First-principles data

## MoCl₄* dissociation to MoCl₃* + Cl* on O/Mo(110) with 6.2 O atoms/nm², slab cell with a surface area of 1.12 nm²
harmonic transition-state theory on rev-vdW-DF2 results
remark: this method missed its lab check on clean surfaces' barriers; the layer rearranges into a higher form than its reference, and a lower one may exist; it may split as it lands; may be too fast, as any rise to the separated fragments isn't counted
log10 of the forward rate coefficient in s⁻¹ at 200 °C: 8.4
log10 of the forward rate coefficient in s⁻¹ at 300 °C: 9.1
log10 of the forward rate coefficient in s⁻¹ at 400 °C: 9.7

## reaction Ru(dmbd)* → Ru(CH3C(CH2)C(CH2)CH2)* + H* on Ru(10-15), dmbd: 2,3-dimethylbutadiene
harmonic transition-state theory on optB88-vdW//rev-vdW-DF2 results
remark: the same calculation in rev-vdW-DF2 missed its lab check on barriers; the barrier may be too low, as DFT didn't follow the whole path
log10 of the forward rate coefficient in s⁻¹ at 200 °C: 8.9
log10 of the forward rate coefficient in s⁻¹ at 300 °C: 9.6
log10 of the forward rate coefficient in s⁻¹ at 400 °C: 10.1
log10 of the reverse reaction rate per site in s⁻¹ at unit coverages and 300 °C: 4.3

## RhCl(PF₃)₂(a) → Rh(PF₃)₂(a) + Cl(a) on the Rh(111) facet
harmonic transition-state theory on rev-vdW-DF2 results
remark: this method missed its lab check on barriers; it probably has a faster way to split
log10 of the forward rate coefficient in s⁻¹ at 200 °C: 12.2
log10 of the forward rate coefficient in s⁻¹ at 300 °C: 12.3
log10 of the forward rate coefficient in s⁻¹ at 400 °C: 12.4
log10 of the reverse reaction rate per site in s⁻¹ at unit coverages and 300 °C: 11.4
reactive sticking coefficient at 300 °C (log10): 0.0